Simulation summary

Au self-diffusion in bulk fcc Au | r2SCAN meta-GGA (remark: this method missed its lab check) | formation energy of an Au vacancy, E_f^vac: 0.43 eV | E_f(Au_i): 3.18 eV